DFT results

r2SCAN meta-GGA gives Co23B6 (Fm-3m) an E_f of -0.08 eV per atom.